First-principles data

DFT (PBE) gives a (112̄0)-oriented MgZn₄SSe₄ surface in R3m (film thickness 8.1 Å) a surface formation energy of 0.32 J/m^2.
PET-MAD-S 1.6 (machine-learned potential) predicts that a (100)-oriented LuZrAu₄ surface in C2/m (film thickness 17.8 Å) has a surface formation energy of 1.45 J/m^2.
DFT (PBEsol) gives the (001) surface of moganite (SiO₂) (film thickness 10.3 Å) a surface formation energy of 2.20 J/m^2. Measurements on SiO2 (phase not stated) find a mean surface energy of 0.287 J/m² (surface free energy in vacuo).
WC gives a (001)-oriented rock-salt TaC surface (film thickness 11.2 Å) (remark: doubtful: it includes the strain energy of another functional's geometry) a surface formation energy of 1.85 J/m^2. Experimentally, TaC (phase not stated) has a mean surface energy of 1.29 J/m² (1373 K).
SevenNet-0 (machine-learned potential) gives a (0001)-oriented Nb₃S₄ surface in P6₃/m (film thickness 6.7 Å) a surface formation energy of 0.77 J/m^2.
PBEsol+D3(BJ) gives a (0001)-oriented corundum-type In₂O₃ surface (film thickness 4.8 Å) a surface formation energy of 1.64 J/m^2.
MACE-MPA-0 (machine-learned potential) predicts that a (112̄0)-oriented Sn₂Si₃C₄Ge surface in R3m (film thickness 3.4 Å) has a surface formation energy of 0.92 J/m^2.
DFT-LDA predicts that the (010) surface of CoV2Se4 in C2/m (6.7 Å film) (remark: doubtful: it includes the strain energy of another functional's geometry) has a surface formation energy of 0.95 J/m^2.
DFT (r2SCAN) predicts that a (111)-oriented cubic Mg₂Sn surface (film thickness 11.7 Å) has a surface formation energy of 0.51 J/m^2.
SevenNet-l3i5 (machine-learned potential) gives the (11-20) surface of CuTiO2 in R-3m (8.7 Å film) a surface formation energy of 0.92 J/m^2.
MACE-MPA-0 (machine-learned potential) gives a (010)-oriented TaNbAl₆ surface in C2/m (film thickness 5.7 Å) a surface formation energy of 2.05 J/m^2.
DFT (PBEsol) gives the (010) surface of MnP-type PdGe in Pnma (7.1 Å film) (remark: doubtful: it includes the strain energy of another functional's geometry) a surface formation energy of 1.29 J/m^2.